Q: What does DFT-r2SCAN give for a copper dopant on a cobalt site (Cu_Co) in TiCoNiSi₆ (P3m1, #156) (on 1 of 4 sublattice sites)?
A: The substitution energy is 1.97 eV.

Task: estimate the DFT-PBEsol result for Al substituting for In in InGa2N3 (Cmc21) (1 in 4).
Answer: substitution energy -2.81 eV

Task: estimate the DFT-PBE result for a scandium dopant on a titanium site (Sc_Ti) in GeTiO₄ (Cmmm, #65) (on 1 of 4 sublattice sites).
Answer: substitution energy 1.16 eV

Q: What does DFT-PBE give for Mg substituting for Al in In2GaAlO6 (R3) (1 in 4)?
A: The substitution energy is 2.80 eV.